Calculated properties

crystal  space group  case  theory  remark  result
yttrium scandium indium nitride Y2ScInN4  Pmmm, orthorhombic  -  vdW-DF3-opt2  -  min. optical phonon freq. at Γ (imag. as negative) 77.98 1/cm
Cs2Y2S3Te  P3m1  -  LDA (VWN)  -  orientationally averaged effective hole mass (harmonic average) 0.448 m_e
yttrium nickel boride YNiB2  Amm2, orthorhombic  under uniaxial strain of +0.75% in the [100] direction  r²SCAN  -  lattice constant a 3.857 angstrom; b-axis length 4.783 angstrom; lattice parameter c 5.940 angstrom; crystal density 5.129 g/cm^3; mean NN distance 1.968 angstrom; d_min(Y–first shell) 2.730 angstrom
V2Pd  P4/nmm  at 2 GPa  GGA-PBEsol  -  V/N 13 A^3/atom
intermetallic PtAuAl4  P4/mmm, tetragonal  -  GGA-PBEsol  doubtful  DOS within ~0.4 eV of EF 0.387 states/eV per atom
SrLi2SiTe4  I222, orthorhombic  -  r²SCAN  -  electron effective mass 0.34 m_e
Nb3Si5As  C2, monoclinic  -  LDA  -  V/N 15 A^3/atom
intermetallic Mg2Y3Lu  P4/mmm, tetragonal  -  MACE-MPA-0 (machine-learned potential)  -  VRH shear modulus G 19.90 GPa; VRH Young's modulus 50.49 GPa; second-order elastic constant C11 58.99 GPa; second-order elastic constant C12 18.16 GPa; second-order elastic constant C13 33.21 GPa; second-order elastic constant C33 40.88 GPa
PdAuAgIn  I-4m2  -  HSE  -  V/N 18 A^3/atom
intermetallic Nb2Ni  I4/mcm, tetragonal  -  GGA-PBEsol  -  DOS within ~0.2 eV of EF 1.183 states/eV per atom
MoSiSb  I4mm, tetragonal  -  r2SCAN+D3(BJ)+SOC  -  V/N 17 A^3/atom
PbSiGe2  C2/m  +2% uniaxial strain along [010]  r²SCAN  -  lattice constant a 13.94 angstrom; b-axis length 4.229 angstrom; lattice parameter c 7.256 angstrom; crystal density 5.998 g/cm^3; mean NN distance 2.487 angstrom; d_min(Si–first shell) 2.395 angstrom
intermetallic BaCaMg  I4mm, tetragonal  -  r²SCAN  -  basal-plane ρe-ph at 300 K 44.71 uOhm cm; e-ph resistivity at 300 K (I ∥ c) 52.02 uOhm cm; electron-phonon mass enhancement parameter λ 0.367; mean free path of electrons at 300 K 5.752 nm
thallium fluoride TlF  P4/nmm, tetragonal  pressure: 1.5 GPa  LDA  -  min. optical phonon freq. at Γ (imag. as negative) 43.72 1/cm
Sn4Si3C  P3m1  +0.75% biaxial strain in the (0001) plane  r²SCAN  -  lattice constant a 4.109 angstrom; lattice parameter c 13.51 angstrom; crystal density 4.802 g/cm^3; mean NN distance 2.404 angstrom; d_min(C–first shell) 2.218 angstrom; longest C bond length in the first coordination shell 2.447 angstrom
Zr2Ni2GaSb  I-42d  -  r²SCAN  -  orientationally averaged effective hole mass (harmonic average) 0.790 m_e